Computed values

Ru₂YGe₂ (I4/mmm, No. 139) | DFT (r2SCAN) | mean Bader charge (Y): 1.80 e | mean Bader charge (Ru): -0.69 e | mean Bader charge (Ge): -0.21 e
Mn₂ZnO₈ (P3̄, No. 147) | hybrid DFT (HSE06) | computed band gap: 2.8 eV
TiLi₂NaCl₆ (P1, No. 1) | r²SCAN+U | hole mass (at 5° from [110]): 4.8 m_e | hole mass (at 9° from [101]): 6.6 m_e | hole mass (at 6° from [011]): 31 m_e
Cu₃RhCa₃ (C2/m, No. 12) | DFT (r2SCAN) | field gradient Vzz (Rh): -3.18 ×10²¹ V/m² | field gradient's asymmetry (Rh): 0.46
Pd₈W (I4/mmm, No. 139) | DFT (r2SCAN) | mean Bader basin volume (W): 13.4 Å³ | mean Bader basin volume (Pd): 15.0 Å³
Ta₂MnS₆ (C2/m, No. 12) | r²SCAN+rVV10 | energy above hull: 48 meV/atom | cohesive energy: 5.32 eV/atom | density: 5.76 g/cm³ | formation energy with spin-orbit coupling: -1.031 eV/atom
Rb₃HBrCl (P2₁/m, No. 11) | r²SCAN+rVV10 | volume: 34 Å³/atom
Sn₂Mg₄Ba (P4₂/mnm, No. 136) | DFT (r2SCAN) | nearest neighbours (Mg–Sn): 2.99 Å | nearest neighbours (Ba–Sn): 3.64 Å